Ba3Nb4O12 (Im-3m) / HSE06 (remark: without scattering by electrons; metallic, and in good metals electrons carry most of the heat; the lattice part leaves out scattering by electrons, so may be too high) / electronic part of the thermal conductivity (WF law, r2SCAN, 300 K) 39.00 W/m·K / 300 K lattice thermal conductivity (LTC) along a from the Peierls–Boltzmann equation using HSE06 8.93 W/m·K / lattice contribution to the thermal conductivity along b at 300 K (Boltzmann transport, HSE06 hybrid functional) 8.93 W/m·K / κL along c at 300 K (HSE06, phonon BTE) 8.93 W/m·K / directionally averaged lattice thermal conductivity κL of the isotopically pure crystal at 300 K from the HSE06 phonon BTE 8.96 W/m·K / maximum directional lattice thermal conductivity κ_lat at T = 300 K with the HSE06 hybrid functional 8.93 W/m·K